Crystal & Symmetry & Case & Method & Result \\
\hline
Nb2Mo2CN3 & P3m1, No. 156 & uniaxial strain ∥ [0001]: +2.4%, transverse dimensions constant & PBEsol & near-Fermi-level density of states (DOS, window half-width ≈ 0.2 eV) 0.363 states/eV per atom; energy difference ΔE with respect to the unstrained lattice 12.46 meV per atom; σ (uniaxial, tension positive) 16.16 GPa \\
W2RuPd2Si4 & P3m1 & on the lattice of W2RuNi2Si4 & r²SCAN & near-Fermi-level density of states (DOS, window half-width ≈ 0.2 eV) 0.396 states/eV per atom; modulus of rigidity (Hill average) 56.26 GPa; E_Hill 158.6 GPa; C11 370.1 GPa; C12 252.8 GPa; C13 252.8 GPa \\
V4Mo3Ru2 & P-3m1, No. 164 & under 2 GPa & LDA & near-Fermi-level density of states (DOS, window half-width ≈ 0.2 eV) 0.728 states/eV per atom \\
NiPt3Te4 & Fmmm, No. 69 & +1% biaxial strain parallel to (001) & r²SCAN & near-Fermi-level density of states (DOS, window half-width ≈ 0.2 eV) 0.127 states/eV per atom; energy difference ΔE with respect to the unstrained lattice 1.542 meV per atom; average of the two in-plane principal stresses (tension taken as positive) 0.991 GPa \\
V2Pd3Au3 & Fmmm, No. 69 & - & optB88-vdW & near-Fermi-level density of states (DOS, window half-width ≈ 0.2 eV) 1.207 states/eV per atom; electron spin polarization in an energy window around EF 94.00 %; maximum local spin moment 2.208 μ_B \\
SrAuBi & P-6m2 & - & MS-PBEl & near-Fermi-level density of states (DOS, window half-width ≈ 0.2 eV) 0.269 states/eV per atom; avg. Fermi velocity vF 3.922 10⁵ m/s \\
TiNbPtSi3 & Amm2 & - & optB88-vdW & near-Fermi-level density of states (DOS, window half-width ≈ 0.2 eV) 0.495 states/eV per atom \\
rock-salt zirconium monocarbide & - & - & PBEsol & near-Fermi-level density of states (DOS, window half-width ≈ 0.2 eV) 0.152 states/eV per atom; avg. Fermi velocity vF 5.629 10⁵ m/s \\